According to r2SCAN, an O atom (bonded to 1 In, 1 Ga and 1 Zn; 2.65 Å from the defect) at an O vacancy (charge 0; the missing O was bonded to 2 In, 1 Ga and 1 Zn; nearest metals Zn at 1.7 Å, Ga at 2.0 Å, In at 2.4 Å, In at 2.6 Å and Ga at 3.2 Å) in a-InGaZnO (In:Ga:Zn = 4:1:1) (remark: not checked against measurements; a learned potential made the glass; with the core hole its sign may differ) has an initial-state O 1s binding energy relative to the average for oxygen in the defect-free film of 0.28 eV and a defect-induced initial-state shift in the O 1s binding energy of the same atom of 0.42 eV.
According to RPBE//rev-vdW-DF2, the surface reaction SiHCl<sub>3</sub>* → SiCl<sub>3</sub>* + H* on silicon-terminated NiSi<sub>2</sub>(111) precovered with 5.2 CH<sub>2</sub>CHCH<sub>2</sub>/nm² (surface cell area 1.15 nm²) (remark: the layer has a lower arrangement that the search missed; the surface itself rearranges; the search may have missed a lower arrangement of the layer; no saddle was found on the path) has a barrier along the proposed path, relative to the gas-phase reactant of 1.65 eV.